Q: What does DFT-r2SCAN give for Na3Sr(CO3)(PO4) (space group P21)?
A: The second-order elastic constant C46 is -3.1 GPa.